| Crystal | Symmetry | System | Functional | Remark | Surface energy [J/m²] |
|---|---|---|---|---|---|
| PtNi2B | Cmcm | (010) surface, 8.3 Å film | MS0 | doubtful: it includes the strain energy of another functional's geometry | 2.11 |